crystal & symmetry & system & theory & ²⁷Al C$_{Q}$ [MHz] & Voronoi atomic spin population ρ [electrons] \\
\hline
wurtzite AlN & P6$_{3}$mc, No. 186 & Co on the Al site (Co$_{Al}$), charge -1, spin 3/2, about C3v symmetry, nucleus: Al with 4 N at 1.89 Å, 4.99 Å from the atom with the most spin & DD-PBE0 on HSE06 geometries & 0.54 & 0.001 \\
sapphire (Al$_{2}$O$_{3}$) & - & Mg–N defect pair (Mg$_{Al}$–N$_{O}$), charge +3, spin 1/2, about C1 symmetry, nucleus: Al with 6 O at 1.79 to 2.15 Å, 2.56 Å from the atom with the most spin & r2SCAN on HSE06 geometries & 8.01 & 0.002 \\